DFT results

## Hg₂SSe₄TeZn₄ (No. 5)
optB88-vdW results
remark: doubtful: it includes the strain energy of another functional's geometry
enthalpy of mixing ΔH_mix from the Imm2 end members HgZn₂SSe₂ and HgZn₂TeSe₂: 0.115 meV atom⁻¹